- MgO [Fm-3m], B on Mg's site next to Sc on Mg's site, charge 0: r²SCAN (remark: such values missed their lab check, which had only other elements) Mg 2p BE shift vs. defect-free bulk in the initial-state approximation (single atom 3.7 Å from the defect centre, higher-valued of 2 environments at this distance) 0.02 eV